The (001) facet of monoclinic Sc2Se2S in C2/m was studied in r²SCAN+rVV10, where its γ_surf equals 0.79 J/m2.